When a lone Cu adatom on Cu(111) strained biaxially by +3% is calculated with RPBE (remark: not checked against measurements), the hopping diffusion barrier E_hop along the lowest-barrier direction is 0.059 eV.